Relaxed structures from a DFT study of a neutral Se atom on As's site in clean GaAs(110)

They can include metastable forms and reference structures, such as a clean host or a free molecule. Learned potentials proposed many of the starting structures, and made any amorphous part.

A slab (As53Ga54H12Se, net moment 1 μB), relaxed in r2SCAN+rVV10 with the first 24 atoms held:
120
Lattice="11.9806 0 0 0 11.2954 0 0 0 30" pbc="T T F"
H 0 0.529 6.033
H 3.994 0.529 6.033
H 7.987 0.529 6.033
H 1.997 3.73 6
H 5.99 3.73 6
H 9.984 3.73 6
H 0 6.176 6.033
H 3.994 6.176 6.033
H 7.987 6.176 6.033
H 1.997 9.378 6
H 5.99 9.378 6
H 9.984 9.378 6
As 0 1.412 7.282
As 3.994 1.412 7.282
As 7.987 1.412 7.282
Ga 1.997 2.824 7.282
Ga 5.99 2.824 7.282
Ga 9.984 2.824 7.282
As 0 7.06 7.282
As 3.994 7.06 7.282
As 7.987 7.06 7.282
Ga 1.997 8.472 7.282
Ga 5.99 8.472 7.282
Ga 9.984 8.472 7.282
Ga 0 5.566 9.231
Ga 3.994 5.566 9.232
Ga 7.987 5.566 9.231
Ga 0 11.214 9.232
Ga 3.994 11.213 9.231
Ga 7.987 11.213 9.232
As 1.997 4.155 9.3
As 5.99 4.155 9.299
As 9.984 4.154 9.301
As 1.997 9.802 9.3
As 5.991 9.802 9.301
As 9.984 9.802 9.3
As 0 1.325 11.244
As 3.994 1.325 11.242
As 7.987 1.324 11.245
As 0 6.972 11.244
As 3.994 6.973 11.244
As 7.988 6.972 11.244
Ga 1.997 2.736 11.28
Ga 5.991 2.737 11.278
Ga 9.983 2.737 11.282
Ga 1.996 8.384 11.28
Ga 5.991 8.384 11.282
Ga 9.984 8.385 11.28
Ga -0.001 5.562 13.249
Ga 3.995 5.563 13.249
Ga 7.987 5.563 13.249
Ga 0 11.212 13.25
Ga 3.994 11.21 13.246
As 1.997 4.152 13.265
As 5.991 4.151 13.263
As 9.983 4.15 13.269
As 1.996 9.8 13.265
As 5.991 9.799 13.268
As 9.984 9.8 13.266
Ga 7.987 11.212 13.252
As 3.995 1.324 15.248
As 0 1.325 15.256
As 7.987 1.323 15.258
Ga 1.998 2.735 15.253
Ga 5.992 2.739 15.254
Ga 9.982 2.736 15.26
As -0.001 6.972 15.253
As 3.994 6.973 15.254
As 7.988 6.972 15.253
Ga 1.996 8.383 15.253
Ga 5.991 8.383 15.258
Ga 9.984 8.385 15.254
As 1.998 4.159 17.238
As 5.991 4.152 17.242
As 9.981 4.154 17.249
As 1.995 9.797 17.245
As 5.992 9.801 17.249
As 9.985 9.8 17.245
Ga 4.002 5.568 17.263
Ga 7.983 5.569 17.263
Ga 11.977 5.565 17.259
Ga 0 11.213 17.262
Ga 3.993 11.209 17.251
Ga 7.989 11.214 17.27
As 3.998 1.334 19.246
Ga 1.988 2.736 19.215
Ga 9.981 2.742 19.238
Ga 6.004 2.75 19.243
Ga 1.993 8.369 19.223
Ga 5.995 8.389 19.239
Ga 9.984 8.385 19.231
As 7.988 1.32 19.278
As 11.976 1.313 19.276
As 3.998 6.961 19.279
As 7.99 6.962 19.276
As 11.975 6.951 19.275
As 2.016 4.19 21.208
As 1.984 9.799 21.23
As 9.959 9.822 21.232
Ga 3.992 11.189 21.225
As 6 4.125 21.252
As 9.975 4.153 21.255
Ga 4.051 5.585 21.337
Ga 7.962 5.577 21.328
Ga 11.969 5.58 21.338
As 6.012 9.83 21.253
Ga 11.968 11.218 21.324
Ga 7.982 0.01 21.369
Ga 1.881 2.36 22.745
Ga 9.959 2.317 22.84
Ga 2.003 7.965 22.804
Ga 5.994 7.983 22.817
Ga 9.982 7.984 22.797
Se 3.962 1.246 23.281
Ga 6.114 2.742 23.304
As 7.995 1.128 23.54
As 11.97 1.119 23.498
As 4 6.792 23.491
As 7.99 6.794 23.481
As 11.979 6.798 23.484

A slab (As53Ga54H12Se, net moment 1 μB), relaxed in r2SCAN+rVV10 with the first 24 atoms held:
120
Lattice="11.9806 0 0 0 11.2954 0 0 0 30" pbc="T T F"
H 0 0.529 6.033
H 3.994 0.529 6.033
H 7.987 0.529 6.033
H 1.997 3.73 6
H 5.99 3.73 6
H 9.984 3.73 6
H 0 6.176 6.033
H 3.994 6.176 6.033
H 7.987 6.176 6.033
H 1.997 9.378 6
H 5.99 9.378 6
H 9.984 9.378 6
As 0 1.412 7.282
As 3.994 1.412 7.282
As 7.987 1.412 7.282
Ga 1.997 2.824 7.282
Ga 5.99 2.824 7.282
Ga 9.984 2.824 7.282
As 0 7.06 7.282
As 3.994 7.06 7.282
As 7.987 7.06 7.282
Ga 1.997 8.472 7.282
Ga 5.99 8.472 7.282
Ga 9.984 8.472 7.282
Ga 0 5.566 9.232
Ga 3.993 5.566 9.231
Ga 7.987 5.566 9.231
Ga 0 11.214 9.232
Ga 3.993 11.214 9.232
Ga 7.987 11.214 9.232
As 1.997 4.154 9.3
As 5.99 4.155 9.299
As 9.984 4.154 9.3
As 1.997 9.802 9.3
As 5.99 9.802 9.301
As 9.984 9.802 9.3
As 0 1.325 11.244
As 3.993 1.325 11.245
As 7.987 1.325 11.245
As 0 6.972 11.244
As 3.993 6.973 11.242
As 7.987 6.973 11.242
Ga 1.997 2.737 11.281
Ga 5.99 2.736 11.277
Ga 9.984 2.737 11.281
Ga 1.996 8.384 11.281
Ga 5.99 8.384 11.281
Ga 9.984 8.384 11.281
Ga 3.993 5.563 13.246
Ga 7.988 5.563 13.246
As 1.996 4.151 13.268
As 5.99 4.152 13.26
As 9.985 4.151 13.268
Ga 0 5.565 13.251
As 1.996 9.8 13.267
As 5.99 9.799 13.267
As 9.984 9.8 13.267
Ga 0 11.212 13.25
Ga 3.993 11.211 13.251
Ga 7.988 11.211 13.251
Ga 5.99 2.731 15.244
As 3.993 6.975 15.248
As 7.988 6.975 15.248
As 0 1.32 15.259
As 3.992 1.322 15.258
As 7.989 1.322 15.258
Ga 1.996 2.734 15.256
Ga 9.985 2.734 15.256
As 0 6.975 15.256
Ga 1.996 8.388 15.259
Ga 5.99 8.386 15.258
Ga 9.984 8.388 15.259
As 1.993 4.151 17.244
As 5.99 4.162 17.224
As 9.987 4.151 17.244
Ga 3.987 5.564 17.249
Ga 7.994 5.564 17.249
As 5.99 9.807 17.247
Ga 0 5.567 17.262
As 1.998 9.799 17.253
As 9.982 9.799 17.253
Ga 0 11.213 17.273
Ga 3.992 11.219 17.274
Ga 7.988 11.219 17.274
Ga 1.988 2.737 19.232
Ga 5.99 2.693 19.158
Ga 9.993 2.738 19.232
Ga 1.99 8.384 19.243
Ga 5.99 8.408 19.243
Ga 9.991 8.384 19.243
As 0 1.304 19.288
As 3.984 1.315 19.294
As 7.996 1.315 19.294
As 0 6.95 19.277
As 4.001 6.967 19.253
As 7.979 6.967 19.253
Se 5.99 4.125 21.204
As 2.015 9.823 21.235
As 5.99 9.842 21.246
As 9.966 9.823 21.235
As 1.998 4.14 21.251
As 9.983 4.14 21.251
Ga 0 5.579 21.342
Ga 3.958 5.613 21.304
Ga 8.023 5.613 21.304
Ga 0 11.22 21.355
Ga 4.007 11.282 21.393
Ga 7.974 11.282 21.393
Ga 1.994 7.978 22.788
Ga 5.99 7.987 22.786
Ga 9.987 7.978 22.788
Ga 2.009 2.307 22.854
Ga 9.972 2.307 22.854
Ga 5.99 2.629 23.384
As 0 1.139 23.497
As 3.991 1.155 23.525
As 7.99 1.155 23.525
As 0 6.8 23.489
As 4.005 6.774 23.461
As 7.975 6.774 23.461

A slab (As53Ga54H12Se, net moment 1 μB), relaxed in r2SCAN+rVV10 with the first 24 atoms held:
120
Lattice="11.9806 0 0 0 11.2954 0 0 0 30" pbc="T T F"
H 0 0.529 6.033
H 3.994 0.529 6.033
H 7.987 0.529 6.033
H 1.997 3.73 6
H 5.99 3.73 6
H 9.984 3.73 6
H 0 6.176 6.033
H 3.994 6.176 6.033
H 7.987 6.176 6.033
H 1.997 9.378 6
H 5.99 9.378 6
H 9.984 9.378 6
As 0 1.412 7.282
As 3.994 1.412 7.282
As 7.987 1.412 7.282
Ga 1.997 2.824 7.282
Ga 5.99 2.824 7.282
Ga 9.984 2.824 7.282
As 0 7.06 7.282
As 3.994 7.06 7.282
As 7.987 7.06 7.282
Ga 1.997 8.472 7.282
Ga 5.99 8.472 7.282
Ga 9.984 8.472 7.282
Ga 0 5.566 9.232
Ga 3.994 5.566 9.232
Ga 7.987 5.566 9.232
Ga 0 11.214 9.232
Ga 3.994 11.213 9.232
Ga 7.988 11.214 9.232
As 1.997 4.154 9.299
As 5.99 4.154 9.299
As 9.984 4.155 9.299
As 1.997 9.802 9.3
As 5.99 9.802 9.3
As 9.984 9.802 9.3
As 3.994 1.326 11.245
As 7.988 1.325 11.244
As 11.979 1.325 11.244
As 0 6.973 11.244
As 3.994 6.972 11.244
As 7.987 6.973 11.244
Ga 1.995 2.736 11.279
Ga 5.992 2.736 11.279
Ga 9.984 2.739 11.28
Ga 1.997 8.384 11.279
Ga 5.99 8.384 11.279
Ga 9.984 8.384 11.28
Ga 3.994 11.205 13.246
Ga 7.99 11.209 13.249
Ga 11.978 11.209 13.249
As 1.996 4.153 13.263
As 5.991 4.153 13.263
As 9.984 4.155 13.265
Ga 0 5.567 13.252
Ga 3.994 5.564 13.251
Ga 7.987 5.567 13.252
As 1.995 9.798 13.266
As 5.992 9.798 13.266
As 9.984 9.794 13.267
As 3.993 1.338 15.247
Ga 1.984 2.735 15.247
Ga 6.003 2.735 15.247
As 7.993 1.321 15.253
As 11.975 1.321 15.253
Ga 9.984 2.742 15.254
As 0.002 6.972 15.259
As 3.994 6.972 15.256
As 7.985 6.972 15.259
Ga 1.999 8.386 15.256
Ga 5.989 8.386 15.256
Ga 9.984 8.384 15.261
As 9.984 4.149 17.242
As 2.003 4.153 17.229
As 5.985 4.153 17.229
Ga 3.993 11.164 17.192
Ga 3.994 5.574 17.27
Ga 7.992 5.568 17.271
Ga 11.975 5.568 17.271
As 1.984 9.796 17.257
As 6.003 9.796 17.257
As 9.984 9.793 17.25
Ga 7.997 11.216 17.263
Ga 11.971 11.216 17.263
Ga 9.984 2.734 19.235
Ga 1.913 2.781 19.236
Ga 6.074 2.781 19.236
Ga 1.996 8.36 19.24
Ga 5.991 8.36 19.24
Ga 9.984 8.374 19.245
Se 3.994 1.304 19.277
As 7.996 1.284 19.292
As 11.972 1.284 19.292
As 3.994 6.949 19.284
As 7.989 6.949 19.283
As 11.978 6.949 19.283
As 2.004 4.148 21.245
As 5.983 4.147 21.245
As 9.984 4.143 21.232
As 1.975 9.789 21.232
As 6.012 9.789 21.232
As 9.984 9.792 21.242
Ga 3.994 5.593 21.356
Ga 7.992 5.58 21.351
Ga 11.976 5.58 21.351
Ga 7.998 11.24 21.385
Ga 11.97 11.24 21.385
Ga 3.994 11.139 21.478
Ga 1.977 2.267 22.759
Ga 6.01 2.267 22.76
Ga 9.984 2.285 22.775
Ga 1.995 7.911 22.767
Ga 5.992 7.911 22.767
Ga 9.984 7.912 22.762
As 7.994 1.142 23.524
As 11.974 1.142 23.524
As 3.993 1.169 23.509
As 0 6.771 23.502
As 3.994 6.779 23.507
As 7.987 6.771 23.503

A slab (As53Ga54H12Se, net moment 1 μB), relaxed in r2SCAN+rVV10 with the first 24 atoms held:
120
Lattice="11.9806 0 0 0 11.2954 0 0 0 30" pbc="T T F"
H 0 0.529 6.033
H 3.994 0.529 6.033
H 7.987 0.529 6.033
H 1.997 3.73 6
H 5.99 3.73 6
H 9.984 3.73 6
H 0 6.176 6.033
H 3.994 6.176 6.033
H 7.987 6.176 6.033
H 1.997 9.378 6
H 5.99 9.378 6
H 9.984 9.378 6
As 0 1.412 7.282
As 3.994 1.412 7.282
As 7.987 1.412 7.282
Ga 1.997 2.824 7.282
Ga 5.99 2.824 7.282
Ga 9.984 2.824 7.282
As 0 7.06 7.282
As 3.994 7.06 7.282
As 7.987 7.06 7.282
Ga 1.997 8.472 7.282
Ga 5.99 8.472 7.282
Ga 9.984 8.472 7.282
Ga 0 5.572 9.235
Ga 3.98 5.566 9.23
Ga 8.001 5.566 9.23
Ga 0 11.214 9.234
Ga 3.994 11.212 9.232
Ga 7.986 11.212 9.232
As 1.992 4.152 9.299
As 5.99 4.17 9.298
As 9.989 4.152 9.299
As 1.998 9.799 9.302
As 5.99 9.8 9.301
As 9.983 9.799 9.302
As 0 1.315 11.25
Ga 5.99 2.68 11.212
As 0 6.968 11.248
As 3.998 6.975 11.236
As 7.982 6.975 11.237
As 3.978 1.315 11.258
As 8.002 1.315 11.258
Ga 1.986 2.738 11.28
Ga 9.994 2.738 11.28
Ga 1.99 8.389 11.291
Ga 5.99 8.395 11.292
Ga 9.991 8.389 11.291
As 1.987 4.127 13.277
Se 5.99 4.143 13.266
As 9.994 4.127 13.277
Ga 0 5.573 13.269
Ga 3.906 5.622 13.267
Ga 8.075 5.622 13.267
As 1.994 9.79 13.276
As 5.99 9.791 13.277
As 9.986 9.789 13.276
Ga 0 11.208 13.269
Ga 3.992 11.196 13.27
Ga 7.988 11.196 13.27
As 0 1.309 15.27
As 3.977 1.307 15.263
As 8.004 1.307 15.263
Ga 1.987 2.731 15.293
Ga 9.994 2.731 15.293
As 0 6.958 15.273
As 4.001 6.962 15.285
As 7.98 6.962 15.285
Ga 1.991 8.376 15.276
Ga 5.99 8.385 15.279
Ga 9.989 8.376 15.276
Ga 5.99 2.66 15.367
As 1.991 4.135 17.268
As 9.99 4.134 17.268
As 5.99 4.152 17.264
Ga 3.98 5.547 17.305
Ga 8.001 5.547 17.305
Ga 0 5.555 17.3
As 1.998 9.781 17.257
As 5.99 9.785 17.261
As 9.983 9.781 17.257
Ga 0 11.195 17.292
Ga 3.993 11.194 17.299
Ga 7.988 11.194 17.299
As 0 1.28 19.297
As 3.992 1.284 19.297
As 7.988 1.284 19.297
Ga 1.994 2.7 19.263
Ga 5.99 2.696 19.257
Ga 9.987 2.7 19.263
As 0 6.937 19.301
As 3.993 6.936 19.301
As 7.988 6.936 19.301
Ga 1.996 8.354 19.257
Ga 5.99 8.352 19.257
Ga 9.984 8.354 19.257
As 1.995 4.13 21.245
As 5.99 4.129 21.237
As 9.985 4.13 21.245
As 1.997 9.777 21.244
As 5.99 9.775 21.244
As 9.983 9.777 21.244
Ga 0 5.562 21.377
Ga 3.993 5.558 21.375
Ga 7.988 5.558 21.375
Ga 0 11.204 21.375
Ga 3.994 11.203 21.375
Ga 7.986 11.203 21.375
Ga 1.996 2.257 22.778
Ga 5.99 2.256 22.772
Ga 9.985 2.257 22.778
Ga 1.997 7.906 22.779
Ga 5.99 7.906 22.782
Ga 9.983 7.906 22.78
As 0 1.115 23.513
As 3.994 1.117 23.512
As 7.987 1.117 23.512
As 0 6.768 23.515
As 3.993 6.764 23.514
As 7.987 6.764 23.514

A slab (As53Ga54H12Se, net moment 1 μB), relaxed in r2SCAN+rVV10 with the first 24 atoms held:
120
Lattice="11.9806 0 0 0 11.2954 0 0 0 30" pbc="T T F"
H 0 0.529 6.033
H 3.994 0.529 6.033
H 7.987 0.529 6.033
H 1.997 3.73 6
H 5.99 3.73 6
H 9.984 3.73 6
H 0 6.176 6.033
H 3.994 6.176 6.033
H 7.987 6.176 6.033
H 1.997 9.378 6
H 5.99 9.378 6
H 9.984 9.378 6
As 0 1.412 7.282
As 3.994 1.412 7.282
As 7.987 1.412 7.282
Ga 1.997 2.824 7.282
Ga 5.99 2.824 7.282
Ga 9.984 2.824 7.282
As 0 7.06 7.282
As 3.994 7.06 7.282
As 7.987 7.06 7.282
Ga 1.997 8.472 7.282
Ga 5.99 8.472 7.282
Ga 9.984 8.472 7.282
Ga 0 5.565 9.232
Ga 3.993 5.566 9.231
Ga 7.987 5.566 9.232
Ga 0 11.214 9.232
Ga 3.993 11.213 9.233
Ga 7.988 11.214 9.232
As 1.997 4.154 9.301
As 5.99 4.155 9.298
As 9.984 4.154 9.301
As 1.996 9.802 9.3
As 5.991 9.802 9.301
As 9.984 9.802 9.3
As -0.001 1.326 11.244
As 3.994 1.326 11.246
As 7.988 1.325 11.245
As 0 6.971 11.244
As 3.993 6.972 11.244
As 7.987 6.973 11.244
Ga 1.996 2.737 11.282
Ga 5.992 2.737 11.276
Ga 9.983 2.74 11.283
Ga 1.996 8.384 11.28
Ga 5.99 8.384 11.281
Ga 9.985 8.384 11.28
Ga 3.993 11.205 13.247
Ga 7.99 11.209 13.25
Ga 11.978 11.211 13.249
As 1.997 4.153 13.269
As 5.991 4.153 13.259
As 9.984 4.154 13.27
Ga 0 5.567 13.254
Ga 3.995 5.565 13.251
Ga 7.987 5.568 13.252
As 1.994 9.799 13.266
As 5.992 9.798 13.269
As 9.985 9.796 13.268
As 3.995 1.336 15.249
Ga 6.003 2.738 15.245
As 7.991 1.319 15.255
As 11.975 1.322 15.255
Ga 1.986 2.734 15.255
Ga 9.981 2.741 15.262
As 0.002 6.971 15.261
As 3.993 6.973 15.256
As 7.986 6.974 15.259
Ga 1.998 8.387 15.257
Ga 5.989 8.386 15.261
Ga 9.984 8.386 15.262
As 2.007 4.153 17.24
As 5.985 4.152 17.226
Ga 3.993 11.17 17.202
As 9.979 4.148 17.252
Ga 4.002 5.577 17.27
Ga 7.985 5.57 17.271
Ga 11.976 5.56 17.27
As 1.984 9.796 17.259
As 6.003 9.801 17.262
As 9.984 9.794 17.254
Ga 7.998 11.223 17.273
Ga 11.971 11.219 17.268
Ga 1.995 8.36 19.239
Ga 9.986 8.373 19.244
Se 3.998 1.318 19.279
As 7.989 1.299 19.296
As 11.972 1.291 19.294
Ga 9.98 2.743 19.252
Ga 1.917 2.789 19.25
Ga 6.077 2.813 19.262
As 11.979 6.94 19.28
As 3.998 6.953 19.284
As 7.984 6.953 19.285
Ga 5.99 8.382 19.253
As 1.995 9.806 21.22
As 6.01 9.834 21.242
As 9.966 9.81 21.231
As 2.016 4.147 21.274
As 5.982 4.1 21.303
As 9.973 4.145 21.263
Ga 4.032 5.565 21.341
Ga 7.952 5.553 21.338
Ga 11.978 5.556 21.343
Ga 11.971 11.212 21.373
Ga 7.99 11.29 21.413
Ga 3.999 11.193 21.508
Ga 2.001 2.285 22.845
Ga 1.999 7.964 22.793
Ga 5.993 7.979 22.806
Ga 9.982 7.963 22.789
Ga 9.962 2.299 22.85
Ga 6.01 2.624 23.298
As 11.974 1.132 23.507
As 4.003 1.176 23.539
As 7.984 1.15 23.546
As 0.002 6.786 23.481
As 3.997 6.792 23.483
As 7.984 6.786 23.48

A slab (As53Ga54H12Se, net moment 1 μB), relaxed in r2SCAN+rVV10 with the first 24 atoms held:
120
Lattice="11.9806 0 0 0 11.2954 0 0 0 30" pbc="T T F"
H 0 0.529 6.033
H 3.994 0.529 6.033
H 7.987 0.529 6.033
H 1.997 3.73 6
H 5.99 3.73 6
H 9.984 3.73 6
H 0 6.176 6.033
H 3.994 6.176 6.033
H 7.987 6.176 6.033
H 1.997 9.378 6
H 5.99 9.378 6
H 9.984 9.378 6
As 0 1.412 7.282
As 3.994 1.412 7.282
As 7.987 1.412 7.282
Ga 1.997 2.824 7.282
Ga 5.99 2.824 7.282
Ga 9.984 2.824 7.282
As 0 7.06 7.282
As 3.994 7.06 7.282
As 7.987 7.06 7.282
Ga 1.997 8.472 7.282
Ga 5.99 8.472 7.282
Ga 9.984 8.472 7.282
Ga 0 5.568 9.233
Ga 3.992 5.566 9.231
Ga 7.988 5.566 9.231
Ga 0 11.213 9.231
Ga 3.994 11.213 9.232
Ga 7.987 11.213 9.232
As 1.996 4.155 9.299
As 5.99 4.155 9.301
As 9.985 4.155 9.299
As 1.997 9.802 9.3
As 5.99 9.801 9.301
As 9.984 9.802 9.3
As 0 1.321 11.244
As 3.992 1.324 11.246
As 7.988 1.324 11.246
As 0 6.975 11.245
As 3.993 6.974 11.243
As 7.988 6.974 11.243
Ga 1.995 2.735 11.277
Ga 5.99 2.732 11.277
Ga 9.986 2.735 11.277
Ga 1.997 8.388 11.283
Ga 5.99 8.385 11.282
Ga 9.984 8.388 11.283
Ga 3.982 5.561 13.245
Ga 7.999 5.561 13.245
As 1.992 4.147 13.262
As 9.989 4.147 13.262
As 5.99 4.162 13.26
Ga 0 5.568 13.252
As 1.998 9.799 13.271
As 5.99 9.799 13.268
As 9.983 9.799 13.271
Ga 0 11.212 13.254
Ga 3.995 11.212 13.254
Ga 7.986 11.212 13.254
Ga 5.99 2.684 15.187
As 3.998 6.976 15.242
As 7.983 6.976 15.242
As 0 1.315 15.261
As 3.981 1.316 15.273
As 8 1.316 15.273
Ga 1.988 2.737 15.252
Ga 9.992 2.737 15.252
As 0 6.967 15.257
Ga 1.99 8.388 15.265
Ga 5.99 8.395 15.266
Ga 9.991 8.388 15.265
As 1.99 4.132 17.248
As 9.991 4.131 17.248
Se 5.99 4.154 17.235
Ga 0 5.571 17.276
Ga 3.911 5.625 17.27
Ga 8.07 5.625 17.27
As 1.995 9.79 17.254
As 5.99 9.792 17.256
As 9.986 9.79 17.254
Ga 0 11.207 17.28
Ga 3.992 11.198 17.287
Ga 7.989 11.198 17.287
Ga 1.991 8.364 19.245
Ga 9.989 8.363 19.245
As 0 1.293 19.289
As 3.976 1.289 19.293
As 8.004 1.29 19.293
Ga 5.99 2.648 19.341
Ga 1.988 2.72 19.253
Ga 9.992 2.72 19.253
As 0 6.938 19.29
As 4.001 6.945 19.302
As 7.979 6.945 19.301
Ga 5.99 8.379 19.253
As 1.994 4.134 21.245
As 5.99 4.145 21.248
As 9.987 4.134 21.245
As 2.001 9.787 21.235
As 5.991 9.801 21.247
As 9.979 9.788 21.235
Ga 0 5.563 21.364
Ga 3.986 5.56 21.369
Ga 7.995 5.56 21.369
Ga 0 11.212 21.36
Ga 3.992 11.231 21.387
Ga 7.989 11.231 21.387
Ga 1.995 2.271 22.791
Ga 5.99 2.261 22.772
Ga 9.984 2.271 22.79
Ga 1.993 7.921 22.773
Ga 5.99 7.923 22.774
Ga 9.987 7.922 22.774
As 0 1.118 23.503
As 3.992 1.14 23.524
As 7.988 1.14 23.524
As 0 6.77 23.508
As 3.993 6.774 23.503
As 7.988 6.774 23.502

A slab (As53Ga54H12Se, net moment 1 μB), relaxed in r2SCAN+rVV10 with the first 24 atoms held:
120
Lattice="11.9806 0 0 0 11.2954 0 0 0 30" pbc="T T F"
H 0 0.529 6.033
H 3.994 0.529 6.033
H 7.987 0.529 6.033
H 1.997 3.73 6
H 5.99 3.73 6
H 9.984 3.73 6
H 0 6.176 6.033
H 3.994 6.176 6.033
H 7.987 6.176 6.033
H 1.997 9.378 6
H 5.99 9.378 6
H 9.984 9.378 6
As 0 1.412 7.282
As 3.994 1.412 7.282
As 7.987 1.412 7.282
Ga 1.997 2.824 7.282
Ga 5.99 2.824 7.282
Ga 9.984 2.824 7.282
As 0 7.06 7.282
As 3.994 7.06 7.282
As 7.987 7.06 7.282
Ga 1.997 8.472 7.282
Ga 5.99 8.472 7.282
Ga 9.984 8.472 7.282
Ga 0 5.571 9.235
Ga 3.98 5.566 9.23
Ga 8.001 5.566 9.23
Ga 0 11.215 9.235
Ga 3.994 11.212 9.233
Ga 7.987 11.212 9.233
As 1.992 4.151 9.3
As 5.99 4.172 9.292
As 9.989 4.151 9.3
As 1.997 9.799 9.303
As 5.99 9.799 9.303
As 9.984 9.799 9.303
Ga 5.99 2.685 11.206
As 3.997 6.975 11.238
As 7.984 6.975 11.238
As 0 1.316 11.252
As 3.98 1.315 11.26
As 8.001 1.315 11.26
Ga 1.988 2.739 11.283
Ga 9.992 2.739 11.283
As 0 6.966 11.25
Ga 1.989 8.39 11.294
Ga 5.99 8.394 11.295
Ga 9.992 8.39 11.294
As 1.989 4.126 13.283
Se 5.99 4.149 13.256
As 9.992 4.126 13.283
Ga 0 5.572 13.272
Ga 3.908 5.622 13.268
Ga 8.073 5.622 13.268
As 1.994 9.792 13.28
As 5.99 9.79 13.282
As 9.987 9.792 13.28
Ga 0 11.211 13.273
Ga 3.994 11.198 13.275
Ga 7.987 11.197 13.275
As 0 1.31 15.278
As 3.982 1.304 15.272
As 7.999 1.304 15.272
Ga 1.992 2.728 15.301
Ga 9.988 2.728 15.301
As 0 6.959 15.277
As 3.999 6.964 15.288
As 7.982 6.964 15.288
Ga 1.991 8.381 15.283
Ga 5.99 8.386 15.287
Ga 9.989 8.381 15.283
Ga 5.99 2.675 15.366
As 1.996 4.135 17.276
As 5.99 4.149 17.271
As 9.985 4.135 17.276
Ga 0 5.547 17.297
Ga 3.988 5.548 17.308
Ga 7.993 5.548 17.308
As 1.997 9.782 17.27
As 5.99 9.787 17.274
As 9.984 9.782 17.27
Ga 0 11.198 17.306
Ga 3.993 11.199 17.318
Ga 7.988 11.199 17.318
As 0 1.289 19.31
As 3.999 1.301 19.313
As 7.982 1.301 19.313
Ga 1.998 2.712 19.276
Ga 5.99 2.728 19.294
Ga 9.983 2.712 19.276
As 0 6.925 19.299
As 3.996 6.94 19.306
As 7.985 6.94 19.306
Ga 1.992 8.354 19.266
Ga 5.99 8.372 19.278
Ga 9.989 8.354 19.266
As 2.011 9.794 21.246
As 9.97 9.794 21.246
As 2.005 4.129 21.275
As 5.99 4.101 21.299
As 9.976 4.129 21.275
As 5.99 9.819 21.263
Ga 0 5.538 21.372
Ga 4.018 5.539 21.37
Ga 7.963 5.539 21.37
Ga 0 11.192 21.38
Ga 3.998 11.255 21.409
Ga 7.983 11.255 21.409
Ga 1.997 7.95 22.81
Ga 5.99 7.962 22.818
Ga 9.984 7.95 22.81
Ga 2.014 2.279 22.859
Ga 9.968 2.279 22.859
Ga 5.991 2.517 23.179
As 0 1.118 23.512
As 3.998 1.127 23.545
As 7.983 1.126 23.544
As 0 6.772 23.504
As 3.995 6.776 23.502
As 7.986 6.777 23.502
